formula	case	functional	remark	barrier to hop into a neighbouring Hf vacancy [eV]
Hf-site V in amorphous Hf41Si11N48	site-averaged	r²SCAN	not checked against measurements; a learned potential made the glass; sites were chosen for an easy hop of the host's atom	1.03